PBEsol gives tetragonal FePt2Ni3 (P4/mmm, no. 123) ((001) biaxial strain, ε = -1%) an a-axis length of 2.609 angstrom, a c lattice constant of 10.72 angstrom, a D_calc of 14.16 g/cm^3, an average nearest-neighbor distance of 2.537 angstrom, a shortest Pt–neighbor distance in the first coordination shell of 2.603 angstrom and a distance from platinum to the furthest atom in its first coordination sphere of 2.634 angstrom.